First-principles data

Compound  Space group  Case  Theory  Result
Zn₂Ge₂TeSe  Pm  -  WC  average DOS within approximately ±0.4 eV of the Fermi level 0.364 states/eV per atom; mixing energy relative to ZnGeTe and ZnGeSe in the P3m1 structure 9.258 meV/atom
Si8Ge5Sn3  P1  neutral Si vacancy (site 6 of 8), 32-atom cell  r2SCAN meta-GGA  average DOS within approximately ±0.4 eV of the Fermi level 0.160 states/eV per atom